| Crystal | Space group | Case | Functional | Vacuum work function [eV] |
|---|---|---|---|---|
| Nb2W2Mo | Fmm2, orthorhombic | (010) face, t_film = 4.5 Å | HSE06 | 4.54 |